Simulation summary

- Ag3Cu, thin (110)-oriented layer, about 8 Å thick ({100} on the underlying cubic axes), with Zn for the outermost Ag: N12 (remark: doubtful) N(E) within ~0.2 eV of EF 0.258 states/eV per atom
- Ga5P2As2Sb (1 0 0) [No. 5], 8.9 Å film: PBEsol+D3(BJ) (remark: doubtful: it includes the strain energy of another functional's geometry) specific surface energy 1.2 J/m2
- RuN2 [Pnnm], (100) surface, 8.1 Å film: MACE-MPA-0 (machine-learned potential) specific surface energy 1.2 J/m2
- Mo2ReSe6 [No. 8]: MS-B86bl (remark: doubtful: it includes the strain energy of another functional's geometry) formation energy per atom -0.4 eV/atom